First-principles data

Calculations on Ag6InSn (P4/mmm) (-1% uniaxial strain along [001]) with GGA-PBEsol yield a lattice constant a of 4.174 Å, a lattice constant c of 8.232 Å, a density of 10.20 g/cm³, a mean distance to the nearest neighbour of 2.927 Å, a shortest distance from In to its first shell of neighbours of 2.922 Å and a longest distance from In to its first shell of neighbours of 2.952 Å.
With LDA, we obtain for Sr2HfSnO6 (C2/m) (remark: without LO-TO splitting) a highest zone-center phonon of 811 cm⁻¹.
With optB88-vdW, we obtain for Fe1 Mn1 Pd9 Pt1 (P3m1) (remark: doubtful: it includes the strain energy of another functional's geometry) a formation energy of -0.12 eV per atom.
With GGA-PBE, we obtain for O4 V1 W1 (Pmn2<sub>1</sub>) (on the lattice of NbWO4) a theoretical band gap of 0.00 eV.